Calculated properties

MACE-MPA-0 (machine-learned potential) gives Mn3CuAu2Sn2 in Amm2 a volume of 16.9 A^3/atom. WC predicts that a freestanding sheet of WTiTeSe3 has an enthalpy of formation of -0.62 eV atom⁻¹. DFT (PBEsol) predicts that Hg8SeSTe6 in Amm2, #38 has a formation energy referenced to the I-42m phases of Hg4STe3 and Hg4SeTe3 of 0.646 meV per atom. DFT (PBE) predicts that a neutral Cu vacancy (next to 1 As, 4 Cu and 4 Sb) in Cu4SbAs in P4mm (24-atom cell) has an average nearest-neighbor outward relaxation at the defect site of -0.018 Å and a maximum host-atom displacement Δr_max of 0.056 Å. PBE+D3(BJ) predicts that a freestanding sheet of AgP2BiSe6 in R-3, #148 (layer count 4) has an E_vac − E_VBM of 5.41 eV. DFT (PBE) predicts that TiSi3C4(11-20) surface in P3m1, #156 (6.3 Å thin film) has an E_vac − E_VBM of 4.90 eV. DFT (PBE) predicts that a (110)-oriented surface of lithium iron zinc arsenide LiFe2ZnAs2 in Pmma, #51 (7.7 Å thin film) (remark: doubtful) has a DOS within ~0.2 eV of E_F of 0.767 states/eV per atom. DFT (PBEsol) gives Mo substituting for Ti (site 1 of 3) in Ti3NbCN3 in R3m (1 in 12) an energy of substitution of 2.99 eV. HSE06@PBE gives the lanthanum yttrium aluminum oxide LaYAl2O6 in P4/mmm, #123 a theoretical band gap of 4.87 eV. PET-OMat-S (machine-learned potential) gives a (11-20)-oriented surface of lead cadmium sulfide Pb3CdS4 in R-3m, #166 (6.2 Å thin film) a surface formation energy of 0.40 J/m2. r2SCAN meta-GGA predicts that ZrTiO4 (zirconium titanate) in Pmc21, #26 (remark: doubtful: it includes the strain energy of another functional's geometry) has an enthalpy of formation of -3.40 eV atom⁻¹. Measurements on ZrTiO4 (Pbcn) find a formation enthalpy of -2024.1 kJ/mol (298 K). DFT (PBE) predicts that Fe substituting for Ni in LuNi2B2C in I4/mmm (25% Fe) has a DOS within ~0.4 eV of E_F of 0.281 states/eV per atom. DFT (PBE) gives the (110) surface of LiZn in Pm-3m (8.6 Å film) a work function Φ of 3.25 eV. r2SCAN meta-GGA predicts that a (100)-oriented surface of NiSi (nickel monosilicide) in Pmmn, #59 (17.7 Å thin film) has a surface formation energy of 1.60 J/m2. r2SCAN meta-GGA gives marcasite-type iron diphosphide(010) surface in Pnnm, #58 (14.1 Å thin film) (remark: doubtful) a surface formation energy of 1.82 J/m2. DFT (PBEsol) gives intermetallic Co2Cu2Al in Imm2, #44 a volume of 11.4 A^3/atom. DFT (PBEsol) predicts that intermetallic CaAgZn(001) surface in C2/m, #12 (5.3 Å thin film) has an average nearest-neighbour interatomic distance of 2.694 Å, a geometric slab thickness excluding atomic radii of 3.223 Å and a shortest nearest-neighbor distance of 2.521 Å. DFT (PBEsol) predicts that the sodium calcium vanadium oxide Na2CaV4O12 in P4/nbm, #125 has a volume of 14.0 A^3/atom. HSE06 hybrid DFT predicts that SnSi3O8 in Pmmm has a theoretical band gap of 5.03 eV. HSE06@PBE gives the (10-10) surface of Ga5AlN6 in P31m (4.8 Å film) a theoretical band gap of 2.66 eV. DFT-LDA gives the (110) surface of PtNiGeSi in P4mm (7.0 Å film) a work function Φ of 4.92 eV. DFT (PBE) predicts that fluorite-type cobalt disilicide(111) surface (18.6 Å thin film) has an average nearest-neighbour interatomic distance of 2.311 Å, a geometric slab thickness excluding atomic radii of 16.89 Å and a shortest nearest-neighbor distance of 2.292 Å. DFT (PBE) predicts that intermetallic TiIn in P-6m2, #187 has a total magnetic moment per atom of 0.23 μ_B/atom. revPBE gives intermetallic HfZrW4 in F-43m, #216 a DOS within ~0.4 eV of E_F of 0.480 states/eV per atom.